Computed values

- Cs2 Np2 Pa1 S6 (#12): r²SCAN+rVV10 Pa–S nearest-neighbor distance 2.74 Å, Np–S nearest-neighbor distance 2.81 Å, Cs–S nearest-neighbor distance 3.51 Å
- Ba6 Rh1 Sn2 (#14): r2SCAN E_form -0.6 eV per atom
- SrLaPtAu (Amm2): r2SCAN E_form -1.0 eV per atom
- Fe8 Mg1 Ta3 (#156): r2SCAN number of 5d electrons per tantalum atom in filled states 4.1, barycentre of the filled part of the Ta 5d band referenced to the Fermi energy -2.62 eV, number of 3d electrons per iron atom in filled states 6.8, barycentre of the filled part of the Fe 3d band referenced to the Fermi energy -2.57 eV
- Al1 Hf3 Ti2 (#65): r2SCAN modulus of the Ti atomic spin moment with SO coupling 1.15 μ_B
- In1 O2 Rb1 (#166): r²SCAN shifted to the HSE06 gap static refractive index n(0) 1.90, ion-clamped dielectric constant 3.60, refractive index at a wavelength of 589 nm 1.94, Δn (long-wavelength limit) 0.069, birefringence (λ = 589 nm) 0.075, Abbe number 30
- Ca2Pd3Sb2 (C2/m): r2SCAN orbital-resolved DOS at E_F for Ca 3d (eV⁻¹ per Ca atom) 0.36, orbital-resolved DOS at E_F for Pd 4d (eV⁻¹ per Pd atom) 0.22, orbital-resolved DOS at E_F for Sb 5s (eV⁻¹ per Sb atom) 0.044, orbital-resolved DOS at E_F for Sb 5p (eV⁻¹ per Sb atom) 0.43
- Ag1 Ca2 Pd1 (#225): r2SCAN real dielectric function ε_1(633 nm) -12, imaginary permittivity ε″ at 633 nm 7.1